According to ωB97M-V/SMD//B3LYP-D4 with no outer waters, the aqueous [Sc(C3H3O4)(H2O)5]²⁺ ion (pentagonal bipyramidal, singlet, ligand bound by 2 carboxyl O, protonated at carboxyl O; ligand, in any protonation state: malonate) has a WBI_min(Sc–O_carboxyl) of 0.34, a highest Wiberg bond index for coordination of the ligand's carboxyl oxygen to scandium of 0.35, a smallest Sc–O(water) Wiberg bond index (WBI) of 0.36 and a maximum scandium–water bond order (Wiberg) of 0.37.